Calculated properties

With DFT (r2SCAN), we obtain for Cu₂ZnO₄ in I4₁/a an average QTAIM atomic volume of Cu of 8.0 Å³, an average QTAIM atomic volume of Zn of 10.4 Å³ and an average QTAIM atomic volume of O of 11.2 Å³.
With DFT (r2SCAN), we obtain for PuGa₆ in P4/nbm a density of states at the Fermi energy including spin-orbit interaction of 0.47 per eV per atom.
Calculations on Pd14InBi in P4/mmm with DFT (r2SCAN) yield a heat of formation of -0.19 eV/atom.
Calculations on La₃Mg₃PtAu₂ in P6̄2m with DFT (r2SCAN) yield an average QTAIM atomic volume of La of 24.4 Å³, an average QTAIM atomic volume of Mg of 9.0 Å³, an average QTAIM atomic volume of Pt of 46.0 Å³ and an average QTAIM atomic volume of Au of 38.6 Å³.
Calculations on CdGaF5·7H2O in P-1 with hybrid DFT (HSE06) yield a calculated minimum direct band gap of 6.64 eV and a calculated SOC-corrected band gap of 6.64 eV.
Calculations on SrAuZn2Al in I4mm with DFT (r2SCAN) yield a shear modulus of 21.8 GPa, an elastic modulus (E) of 59.0 GPa, a transverse contraction ratio of 0.35, a ρ_calc of 6.98 g/cm³, a bulk modulus B of 65.6 GPa and a universal elastic anisotropy (AU) of 1.1.
Calculations on Li₂UV₂S₆ in C2/m with DFT (r2SCAN) yield a magnetic moment of 0.00 μ_B/atom.
With DFT (r2SCAN), we obtain for Zr₂IrGe₂ in C2/m a color coordinate L* of 76, a CIE 1976 a* coordinate of -1, a yellowness (b*) of 2 and a C* of 2.